{"compound": "BaAuFeAs2", "space_group": "F222, orthorhombic", "method": "DFT (PBE)", "density ρ [g cm⁻³]": 7.766, "average nearest-neighbor distance ⟨d_NN⟩ [Å]": 2.748, "a-axis length [Å]": 6.002, "unit-cell edge length b [Å]": 6.008, "c [Å]": 12.81, "mean Au-site bond distance (CN = 4) [Å]": 2.566}